DFT results

compound  space group  theory  result
Hf2FeCu  Fm-3m  DFT-r2SCAN  TC 441 K; MFA critical temperature Tc 522 K; Weiss temperature 522 K; magnon bandwidth 263 meV
Ta5AlP2  I4/mcm  DFT-r2SCAN  mean interband ε″ (800–2500 nm) 38